When CaTaN2 (R-3m) is calculated with HSE06, the electronic density of states near the Fermi level (within about 0.2 eV) is 0.260 states/eV per atom and the average band velocity magnitude at E_F is 7.134 10⁵ m/s.
We ran MACE-MPA-0 (machine-learned potential) on YGaSe2 (R3m) and found that its shear modulus (VRH average) is 26.00 GPa, its aggregate Young's modulus Y (VRH) is 60.86 GPa, its Voigt-Reuss-Hill Poisson ratio ν_VRH is 0.171, its longitudinal wave velocity of the polycrystalline aggregate is 3.579 km/s, its polycrystalline shear wave velocity is 2.256 km/s and its θ_D from the mean sound velocity is 250.4 K.
We ran r²SCAN on the Va(O)^0 defect (5-fold site) in Li2BaMnV2O8 (P-3) (relative to the pure elements, supercell of 42 atoms) (remark: doubtful: the run may have ended in a false, metastable or unconverged electronic or spin state) and found that its E_f is 5.50 eV.
When the (100) facet of Mn3Zn2Ga2 (C2/m) (9.0-Å-thick slab) is calculated with PBEsol, the electronic density of states near the Fermi level (within about 0.2 eV) is 0.801 states/eV per atom, the spin polarisation in the vicinity of the Fermi level is -25.53 % and the largest local magnetic moment (spin contribution) is 2.946 μB.